compound & symmetry & case & functional & remark & hole eff. mass (directional harmonic avg.) [mₑ] \\
\hline
Ca2SnGeO6 & I4/m & - & r2SCAN & doubtful & 1.648 \\
oxide argyrodite Li₆PO₅Br & - & +0.5% equibiaxial strain in (001) & HSE06 & doubtful & 2.491 \\
SrGeH6 & R-3m & - & PBEsol & doubtful: the gap is so narrow that the bands may be inverted & 0.504 \\
InF3 & R-3c & - & r2SCAN & doubtful & 3.042 \\